formula	symmetry	method	μ0M [T]	P(EF) [%]
Sc4RhIr	C2/c	DFT-r2SCAN	0.061	16
Hf5Bi4	I4/m	r2SCAN+rVV10	0.097	-16